| formula | space group | functional | volume-specific absorption cross-section σ_abs/V of a small sphere in H₂O (400–700 nm) [μm²/μm³] | volume-specific absorption cross-section σ_abs/V of a small sphere in H₂O (700–1350 nm) [μm²/μm³] |
|---|---|---|---|---|
| cubic Au7Mg | Fm-3m | DFT-r2SCAN | 30 | 1.2 |
| tetragonal Nb4Ru5Zn | P4/mmm | DFT-r2SCAN | 7.3 | 4.2 |
| orthorhombic Au4InZn3 | Pmma | DFT-r2SCAN | 9.8 | 2.6 |
| orthorhombic LaPdPtZn2 | Imm2 | DFT-r2SCAN | 20 | 5.1 |
| orthorhombic Cu5YZn7 | Imm2 | DFT-r2SCAN | 22 | 2.7 |
| orthorhombic PRu5V2 | Pbam | DFT-r2SCAN | 6.1 | 1.9 |
| orthorhombic In5Sn7 | Pmm2 | DFT-r2SCAN | 3.8 | 1.1 |
| tetragonal AgPt3 | P4/mmm | DFT-r2SCAN | 15 | 2.8 |
| orthorhombic CCo2SiY | Cmcm | DFT-r2SCAN | 13 | 4.2 |
| orthorhombic AgSn5 | Cmmm | DFT-r2SCAN | 5.9 | 1.7 |
| Ba2Mg6Ga3 | P-62m | DFT-r2SCAN | 19 | 6.9 |
| BaZnSbF | P4/nmm | DFT-r2SCAN | 3.6 | 0.15 |
| Ti3WMn2 | P4/mmm | DFT-r2SCAN | 14 | 5.2 |
| MgZr2Rh | P4mm | DFT-r2SCAN | 15 | 3.9 |
| orthorhombic MnW5 | Cmmm | DFT-r2SCAN | 12 | 3.4 |
| tetragonal Ca3GaZn2 | P4/mmm | DFT-r2SCAN | 29 | 6.0 |